| Crystal | Symmetry | Case | Functional | Average volume per atom [Å3/atom] |
|---|---|---|---|---|
| monoclinic BiAgTe | C2/c | - | r2SCAN meta-GGA | 30.4 |
| tetragonal PtFeHf2Sb2 | I-42d | (001)-plane biaxial strain: +1.2% | DFT (PBEsol) | 19.8 |